First-principles data

Formula & Space group & Case & Functional & E$_{strained}$ − E$_{unstrained}$ [meV per atom] & Average in-plane normal stress (+ tensile, − compressive) [GPa] \\
\hline
SiC & P3m1 & +1.5% biaxial strain in the (0001) plane, other dimensions held & DFT-PBE & 8.291 & 8.252 \\